First-principles data

Within r2SCAN+rVV10, a nanosheet of ordered VS1.5Se0.5 (remark: doubtful) is found to have an electron affinity of 5.5 eV.
A nanosheet of indium monoselenide was studied in PBE+D2, where its electron affinity equals 4.1 eV.